## Y$_6$NiSi$_2$ in P$\bar{6}$2m
GGA-PBEsol results
elastic constant C33: 90.95 GPa
elastic constant C44: 43.56 GPa
Poisson's ratio (Hill average): 0.317
longitudinal speed of sound in a polycrystal: 4.560 km/s
transverse speed of sound in a polycrystal: 2.359 km/s
elastic Debye temperature: 274.0 K

## ZrCu4Al8 in Immm, neutral Al vacancy (14-fold site), 26-atom cell, from the pure elements
BEEF-vdW results
remark: doubtful: it includes the strain energy of another functional's geometry
formation energy: 0.6 eV

## Y$_8$InSe$_4$ in I4/m, (101)-oriented surface, 11.3 Å thin film
r²SCAN results
surface energy: 1.1 J/m2

## AsNbO$_4$ in P2$_1$, neutral vacant As site, calculated in a cell of 24 atoms
WC results
calculated widest gap near the Fermi level: 1.972 eV
calculated gap between filled and empty levels: 0.512 eV

## FePt$_2$Ni in P4/mmm, Ge dopant on a Fe site, substituted fraction x = 1/8
HSE results
remark: doubtful: the cell isn't fully relaxed
substitution energy: 0.0 eV

## Au$_{14}$ZnIn in P4/mmm, Pd dopant on an Au site (site 2 of 5), substituted fraction x = 1/28
PET-OMAD-S (machine-learned potential) results
substitution energy: -0.3 eV

## Sc6PtBi2 in P31m, neutral Bi interstitial, 27-atom cell, from the pure elements
optB88-vdW results
remark: doubtful: it includes the strain energy of another functional's geometry
formation energy: 1.5 eV

## HfRh$_2$Ga in P4/mmm, Au dopant on a Rh site, substituted fraction x = 1/16
HSE results
density of states within about 0.4 eV of the Fermi level: 0.377 states/eV per atom